Relaxed structures from a DFT study of Si on Hf's site next to Si on Hf's site in HfZrO4 (Pc); polar orthorhombic phase, Hf and Zr in alternate (001) planes

They can include metastable forms, forms that only their symmetry keeps from distorting, and reference structures, such as a clean host or a free molecule. Many lattices were held, and may come from another functional. Learned potentials proposed many of the starting structures, and made any amorphous part.

A supercell with the defect (22 Hf, 96 O, 2 Si and 24 Zr atoms, charge -1, net moment 1 μB), relaxed in HSE06:
144
Lattice="-5.2731 -10.1022 5.0861 -5.25 5.0511 -10.1482 5.2808 -5.0511 -10.1641" pbc="T T T"
Zr -0.077 -1.025 -18.012
O -1.383 0.154 -16.675
O -1.375 -4.936 -16.433
O -0.837 -2.332 -16.321
O -3.374 -2.894 -15.795
Hf -2.425 -1.174 -15.353
Hf 0.162 -3.855 -15.28
Hf -2.458 -6.211 -15.195
Si -4.955 -8.655 -15.124
O -1.167 0.153 -14.089
O -1.187 -4.86 -13.953
O -3.784 -0.176 -14.047
O -3.799 -5.223 -13.908
O -4.504 -7.87 -13.589
O 0.748 -2.787 -13.564
O -1.888 -7.268 -13.457
O -1.874 -2.192 -13.55
O -4.576 -2.882 -13.384
Zr -0.149 -1.165 -12.758
Zr -2.828 1.203 -12.76
Zr -2.72 -8.938 -12.685
Zr -5.383 -6.247 -12.656
Zr -0.182 -6.24 -12.695
Zr -2.786 -3.814 -12.689
Zr 2.434 -3.92 -12.636
O 0.871 -4.92 -11.644
O -4.068 -10.271 -11.455
O -1.442 0.201 -11.468
O -1.433 -9.951 -11.372
O 3.314 -5.475 -11.383
O -4.107 -5.218 -11.358
O -1.576 -4.873 -11.369
O -4.07 -0.121 -11.436
O -3.391 -7.862 -10.974
O -0.753 -2.197 -10.99
O -3.449 2.372 -11.034
O -5.995 -7.274 -10.894
O -0.767 -7.252 -10.895
O -3.39 -2.791 -10.91
O 1.911 -2.832 -10.881
O 1.855 -7.615 -10.836
O -6.027 -2.263 -10.828
Hf -5.06 -8.913 -10.18
Hf 0.091 -3.831 -10.182
Hf -2.451 -1.157 -10.185
Hf -2.446 -11.325 -10.109
Hf 0.17 -8.871 -10.069
Si 2.64 -6.325 -10.125
Hf -2.49 -6.233 -10.135
Hf -5.111 -3.887 -10.105
Hf -5.113 1.158 -10.144
O 1.655 -5.291 -9.208
O 4.393 -4.549 -9.111
O -3.808 -10.243 -8.91
O -1.183 -9.913 -8.853
O 3.531 -7.06 -8.922
O -1.133 -4.92 -8.866
O -3.785 -0.171 -8.908
O -1.155 0.142 -8.906
O -3.79 -5.221 -8.826
O -6.435 -4.901 -8.844
O -6.41 0.167 -8.849
O -1.875 -2.236 -8.451
O -4.447 2.28 -8.515
O -4.528 -7.897 -8.387
O -7.13 -7.285 -8.386
O -1.914 -7.288 -8.381
O -4.54 -2.858 -8.351
O 0.75 -2.916 -8.406
O -1.918 -12.283 -8.305
O 0.756 -7.863 -8.333
O -7.219 -2.222 -8.271
Zr 2.56 -3.871 -7.782
Zr -0.11 -11.269 -7.602
Zr -2.783 -8.933 -7.585
Zr -0.192 -6.289 -7.567
Zr -5.434 -6.243 -7.574
Zr -2.781 -3.844 -7.581
Zr -5.447 -1.221 -7.572
Zr -0.121 -1.226 -7.622
Zr -2.786 1.17 -7.613
Zr 2.607 -8.734 -7.514
Zr -8.16 -3.861 -7.469
O 1.232 -5.228 -6.469
O -4.069 -0.148 -6.377
O -4.061 -10.282 -6.343
O 1.224 -10.315 -6.279
O -1.404 -10.01 -6.304
O -4.112 -5.204 -6.26
O -6.88 -5.005 -6.298
O -1.457 -4.895 -6.295
O -1.404 0.191 -6.327
O 1.936 -2.866 -5.922
O -3.387 -2.79 -5.854
O -0.743 -2.241 -5.928
O -3.382 2.219 -5.862
O -3.348 -7.893 -5.81
O -5.976 -7.307 -5.787
O -0.744 -7.287 -5.815
O -6.04 -2.286 -5.791
O -0.677 -12.512 -5.73
O -8.709 -2.87 -5.662
Hf -2.423 -11.334 -5.052
Hf -5.056 -8.947 -5.06
Hf 0.209 -3.866 -5.117
Hf -2.461 -1.148 -5.1
Hf 0.179 -8.95 -5.039
Hf -2.469 -6.216 -5.003
Hf -5.025 -3.837 -4.953
Hf -7.651 -6.348 -4.942
O -3.828 -0.161 -3.88
O -3.798 -10.304 -3.805
O -1.171 -9.943 -3.775
O -8.949 -5.205 -3.819
O -1.118 -4.876 -3.765
O -3.719 -5.181 -3.714
O -6.344 -4.915 -3.75
O -1.208 0.221 -3.722
O 0.787 -2.769 -3.47
O -1.88 -2.209 -3.486
O -4.519 -7.905 -3.296
O -1.911 -7.279 -3.291
O -1.926 -12.235 -3.245
O -7.084 -7.291 -3.226
O -4.473 -2.824 -3.244
Zr -2.78 -8.936 -2.506
Zr -0.192 -6.276 -2.484
Zr -5.316 -6.224 -2.436
Zr -2.616 -3.725 -2.385
Zr -0.245 -1.206 -2.446
O -0.841 -2.727 -1.262
O -4.076 -10.286 -1.209
O -1.472 -9.956 -1.217
O -4.076 -5.067 -1.184
O -1.524 -5.069 -1.212
O -3.427 -7.849 -0.776
O -5.99 -7.254 -0.669
Hf -2.494 -11.323 0.036
Hf -5.099 -8.934 0.06
Hf -2.534 -6.255 0.118
O -3.859 -5.178 1.317
O -3.829 -10.268 1.368
O -4.536 -7.845 1.749
O -4.635 -9.871 3.922
